formula & case & theory & remark & core-level As 3d5/2 binding energy (from the vacuum level of the adsorbate-free surface, calibrated to one measured line) [eV] \\
\hline
bare GaAs(110) & surface As atom (bonded to 3 Ga, and to Si of the adsorbate; 0.3 Å below the adsorbate-free surface's top heavy atom) beside the adsorbed product of the step SiH3(NiPr2) → SiH3* + NiPr2*, coverage 0.74 per nm² & HSE06 ΔSCF on r²SCAN+rVV10 geometries & its lab check passed, but had no case like this; its calibration, in a metal, may not carry over; the product may have lower forms & 46.07 \\